YAt3 [Cmcm]
functional: r²SCAN+D3(BJ)
volume per atom: 40.0 A^3/atom